Task: estimate the r2SCAN result for Pr2Zn6Ge3 [P-62m].
Answer: rms displacement along one axis at 0 K (Pr) 0.035 Å, rms displacement along one axis at 0 K (Zn) 0.049 Å and rms displacement along one axis at 0 K (Ge) 0.040 Å

Q: What does r2SCAN+U and HSE06 give for orthorhombic Mn2O(PO4) [Pnma]?
A: The electronic permittivity is 3.71, the ionic permittivity is 5.98, the refractive index is 1.93, the birefringence is 0.226, the reflectance below the gap is 0.100 and the electronic polarisability is 10.7 Å³ per formula unit.

Q: What does r2SCAN give for cubic Cd4Be3Si3O12Se [P-43n]?
A: The mean phonon frequency (Cd) is 121 cm-1, the mean phonon frequency (Be) is 666 cm-1, the mean phonon frequency (Si) is 593 cm-1, the mean phonon frequency (O) is 511 cm-1 and the mean phonon frequency (Se) is 156 cm-1.

Task: estimate the r2SCAN+U result for Ca2TaWO6 [R3] (at 300 K).
Answer: lattice thermal conductivity 3.3 W/(m K), isotopically pure lattice thermal conductivity 3.3 W/(m K), lattice thermal conductivity in 100 nm grains 2.6 W/(m K), lattice thermal diffusivity 1.2 mm²/s, isochoric heat capacity 2.64 MJ/(m³ K) and heat capacity weighted anharmonic linewidth percent of frequency 4.2

Task: estimate the r2SCAN+rVV10 result for monoclinic GaS [C2/m].
Answer: mean phonon frequency (Ga) 177 cm-1 and mean phonon frequency (S) 261 cm-1

Task: estimate the r2SCAN result for trigonal CaAl12Si4O27 [P-3] (temp. 600 K).
Answer: lattice thermal conductivity 5.0 W/(m K), isotopically pure lattice thermal conductivity 5.0 W/(m K), lattice thermal conductivity in 100 nm grains 4.4 W/(m K), lattice thermal diffusivity 1.2 mm²/s, isochoric heat capacity 4.07 MJ/(m³ K) and heat capacity weighted anharmonic linewidth percent of frequency 2.4

Q: What does r2SCAN give for Nd2As4O9 [P-1]?
A: The vibrational free energy (50 K) is 61 meV/atom, the vibrational free energy (100 K) is 59 meV/atom, the vibrational free energy (200 K) is 47 meV/atom, the vibrational free energy (298 K) is 26 meV/atom, the vibrational free energy (600 K) is -72 meV/atom and the vibrational free energy (1000 K) is -259 meV/atom.

Q: What does r2SCAN give for ScCrS3 [R-3]?
A: The rms displacement along one axis at 298 K (Sc) is 0.082 Å, the rms displacement along one axis at 298 K (Cr) is 0.073 Å and the rms displacement along one axis at 298 K (S) is 0.083 Å.